Ti<sub>2</sub>SiC (P4/mmm, tetragonal), -1% uniaxial strain along [100]
functional: AM05
calculated band gap: 0.00 eV

Ti<sub>2</sub>IrCo<sub>5</sub> (Amm2, orthorhombic)
functional: DFT (r2SCAN)
calculated band gap: 0.00 eV

InAlPSb (Pmm2, orthorhombic), on the lattice of InGaPSb
functional: DFT (PBEsol)
calculated band gap: 0.23 eV

KCu<sub>4</sub>P<sub>3</sub> (R-3m, rhombohedral)
functional: HSE03
calculated band gap: 0.00 eV

delafossite CuAlO<sub>2</sub> (R-3m, rhombohedral)
functional: hybrid DFT (HSE06)
calculated band gap: 3.48 eV

SrCa<sub>2</sub>LaIr (P4/mmm, tetragonal)
functional: HISS
calculated band gap: 0.00 eV

Sc<sub>2</sub>S<sub>2</sub>O<sub>6</sub>ClF (Pm, monoclinic), on the lattice of Sc2Se2O6ClF
functional: DFT (r2SCAN)
calculated band gap: 3.69 eV

TaNbW<sub>2</sub>Mo<sub>8</sub> (P-1, triclinic), +2.4% biaxial strain in the (100) plane, other dimensions held
functional: DFT (PBEsol)
calculated band gap: 0.00 eV

Ag2CdSnSe4 (Pm)
functional: HISS
calculated band gap: 0.44 eV

KZrNO<sub>5</sub> (C2/c, monoclinic)
functional: DD-RSH-CAM
calculated band gap: 6.25 eV

VS (P-6m2, hexagonal)
functional: DFT (PBEsol)
calculated band gap: 0.00 eV

Ti<sub>3</sub>Al<sub>3</sub>Si<sub>2</sub>C<sub>4</sub> (P-3m1, trigonal)
functional: DFT (r2SCAN)
calculated band gap: 0.00 eV